Simulation summary

PbCd3Se3Te (Pmm2, orthorhombic), (010)-plane biaxial strain: +3% by optPBE-vdW -> energy relative to the unstrained cell 7.927 meV/atom, mean in-plane stress, positive in tension 1.335 GPa
TiPdNiAu (I-4m2, tetragonal) by WC -> density of states within about 0.2 eV of the Fermi level 0.408 states/eV per atom, mean Fermi velocity 4.351 10⁵ m/s